| formula | symmetry | system | theory | result |
|---|---|---|---|---|
| AlTa3 | Cmcm, No. 63 | - | LDA | electronic DOS in a window of about ±0.2 eV centered on the Fermi energy 0.532 states/eV per atom |
| Pt4ScHfMg2Sr2 | C222, No. 21 | - | optPBE-vdW | electronic DOS in a window of about ±0.2 eV centered on the Fermi energy 0.465 states/eV per atom |
| Co3Ni | Pm-3m | at 3 GPa | HISS | electronic DOS in a window of about ±0.2 eV centered on the Fermi energy 0.358 states/eV per atom; spin polarization near the Fermi level -41.36 %; highest spin moment of any atom 2.204 Bohr magnetons |
| La2Al | P4/mmm, No. 123 | - | r²SCAN | electronic DOS in a window of about ±0.2 eV centered on the Fermi energy 0.931 states/eV per atom; isotropically averaged Drude plasma energy 3.121 eV; basal-plane Drude plasma energy ħω_p 3.284 eV; unscreened plasma frequency along c 2.766 eV; directionally averaged resistivity–mean free path product 20.39 10⁻¹⁶ Ω m²; product of resistivity and electron mean free path in the ab plane 19.03 10⁻¹⁶ Ω m² |
| La3InS | Pm-3m | - | HSE | electronic DOS in a window of about ±0.2 eV centered on the Fermi energy 0.433 states/eV per atom; VRH shear modulus G 30.59 GPa; E_VRH 77.57 GPa; C11 138.4 GPa; C12 14.38 GPa; C44 18.24 GPa |
| Ir2Rh | I4/mmm, No. 139 | constrained to the RhCu2 lattice | PBEsol+SOC | electronic DOS in a window of about ±0.2 eV centered on the Fermi energy 0.862 states/eV per atom |
| Al2PtLi | Fm-3m, No. 225 | - | r2SCAN+rVV10 | electronic DOS in a window of about ±0.2 eV centered on the Fermi energy 0.231 states/eV per atom; Fermi-surface average of vF 10.36 10⁵ m/s |
| CuTaTiC | R3m, No. 160 | - | r²SCAN | electronic DOS in a window of about ±0.2 eV centered on the Fermi energy 0.456 states/eV per atom; Fermi-surface average of vF 2.633 10⁵ m/s; isotropically averaged Drude plasma energy 2.600 eV; basal-plane Drude plasma energy ħω_p 2.887 eV; unscreened plasma frequency along c 1.902 eV; directionally averaged resistivity–mean free path product 22.45 10⁻¹⁶ Ω m² |
| BaHgGa2Al | I-4m2 | - | optPBE-vdW | electronic DOS in a window of about ±0.2 eV centered on the Fermi energy 0.370 states/eV per atom |
| Ti3Sc | P63/mmc, No. 194 | - | BEEF-vdW | electronic DOS in a window of about ±0.2 eV centered on the Fermi energy 1.046 states/eV per atom |
| infinite-layer CuCaO2 | - | +1.5% axial strain along [110] at fixed cross-section | rMS-RPBEl | electronic DOS in a window of about ±0.2 eV centered on the Fermi energy 0.180 states/eV per atom; Fermi-surface average of vF 6.715 10⁵ m/s; energy relative to the unstrained structure 2.156 meV per atom; σ_uniaxial (tensile > 0) 4.493 GPa |
| Pt2ScSi2 | C2/m, No. 12 | - | r²SCAN | electronic DOS in a window of about ±0.2 eV centered on the Fermi energy 0.315 states/eV per atom; isotropically averaged Drude plasma energy 4.707 eV; directionally averaged resistivity–mean free path product 15.88 10⁻¹⁶ Ω m² |
| ordered Si2.5Ge1.5C | R3m, No. 160 | - | GGA-PBEsol | electronic DOS in a window of about ±0.2 eV centered on the Fermi energy 0.163 states/eV per atom; VRH shear modulus G 49.75 GPa; E_VRH 127.0 GPa; C11 133.2 GPa; C12 52.77 GPa; C13 65.90 GPa |
| SrLaO4 | Cm | - | HSE | electronic DOS in a window of about ±0.2 eV centered on the Fermi energy 0.445 states/eV per atom |
| AuIn2 | P4/mmm | on the lattice of PdIn2 | HSE | electronic DOS in a window of about ±0.2 eV centered on the Fermi energy 0.226 states/eV per atom |
| CuRu7 | Cmm2, No. 35 | - | HISS | electronic DOS in a window of about ±0.2 eV centered on the Fermi energy 0.653 states/eV per atom |
| RhPt5 | Cmmm | -1.5% biaxial strain in the (010) plane | LDA | electronic DOS in a window of about ±0.2 eV centered on the Fermi energy 1.838 states/eV per atom |
| MnFe2Co3 | P4/mmm | +1.2% biaxial strain in the (110) plane | HSE | electronic DOS in a window of about ±0.2 eV centered on the Fermi energy 0.250 states/eV per atom; spin polarization near the Fermi level -18.95 %; highest spin moment of any atom 3.718 Bohr magnetons; energy relative to the unstrained structure 3.642 meV per atom; average in-plane stress (σxx + σyy)/2 (tensile > 0) 3.929 GPa |
| TlV2 | I4/mmm, No. 139 | - | optB88-vdW | electronic DOS in a window of about ±0.2 eV centered on the Fermi energy 0.712 states/eV per atom; Fermi-surface average of vF 3.490 10⁵ m/s |
| MgSc2Ir | P4/mmm | - | r²SCAN | electronic DOS in a window of about ±0.2 eV centered on the Fermi energy 0.551 states/eV per atom; isotropically averaged Drude plasma energy 4.316 eV; basal-plane Drude plasma energy ħω_p 3.989 eV; unscreened plasma frequency along c 4.905 eV; directionally averaged resistivity–mean free path product 14.75 10⁻¹⁶ Ω m²; product of resistivity and electron mean free path in the ab plane 16.17 10⁻¹⁶ Ω m² |
| Al3Rh | Pm-3n, No. 223 | - | MS-B86bl | electronic DOS in a window of about ±0.2 eV centered on the Fermi energy 0.166 states/eV per atom |
| SnHfS2Te2 | P3m1, No. 156 | +2% [11-20] uniaxial strain | SCAN | electronic DOS in a window of about ±0.2 eV centered on the Fermi energy 0.187 states/eV per atom |
| Zr2TaSe6 | P-3m1, No. 164 | - | LDA | electronic DOS in a window of about ±0.2 eV centered on the Fermi energy 0.356 states/eV per atom |
| ordered LaCuGe0.5Sn0.5 | P3m1, No. 156 | constrained to the Y2Cu2GeSn lattice | GGA-PBEsol | electronic DOS in a window of about ±0.2 eV centered on the Fermi energy 0.171 states/eV per atom |
| TaHf2Se3Te3 | P3m1, No. 156 | biaxially strained by -1.5% in the (0001) plane | optB88-vdW | electronic DOS in a window of about ±0.2 eV centered on the Fermi energy 0.422 states/eV per atom; energy relative to the unstrained structure 4.661 meV per atom; average in-plane stress (σxx + σyy)/2 (tensile > 0) -1.895 GPa |
| Nb2V2CN3 | P4mm, No. 99 | - | r²SCAN | electronic DOS in a window of about ±0.2 eV centered on the Fermi energy 0.708 states/eV per atom |
| Mo6NbV | Amm2, No. 38 | - | GGA-PBEsol | electronic DOS in a window of about ±0.2 eV centered on the Fermi energy 0.530 states/eV per atom; VRH shear modulus G 118.5 GPa; E_VRH 308.5 GPa; VRH Poisson's ratio 0.302; longitudinal sound speed in the polycrystalline material 6.528 km s⁻¹; polycrystalline shear wave velocity 3.480 km s⁻¹ |
| CuAsS | P-3m1, No. 164 | biaxially strained by -2.4% in the (10-10) plane | r²SCAN | electronic DOS in a window of about ±0.2 eV centered on the Fermi energy 0.237 states/eV per atom; energy relative to the unstrained structure 7.959 meV per atom; average in-plane stress (σxx + σyy)/2 (tensile > 0) -2.896 GPa |
| ZnPdAgMg | F-43m, No. 216 | - | rSCAN | electronic DOS in a window of about ±0.2 eV centered on the Fermi energy 0.310 states/eV per atom; Fermi-surface average of vF 11.54 10⁵ m/s |
| Ge2TiNbO6 | R3, No. 146 | - | rVV10 | electronic DOS in a window of about ±0.2 eV centered on the Fermi energy 0.507 states/eV per atom |
| Zr2Ge | I4/mcm | - | HISS | electronic DOS in a window of about ±0.2 eV centered on the Fermi energy 0.385 states/eV per atom; VRH shear modulus G 105.0 GPa; E_VRH 250.6 GPa; C11 266.9 GPa; C12 70.75 GPa; C13 70.22 GPa |
| SrLuPt2Ga2 | P-3m1 | - | HSE | electronic DOS in a window of about ±0.2 eV centered on the Fermi energy 0.431 states/eV per atom |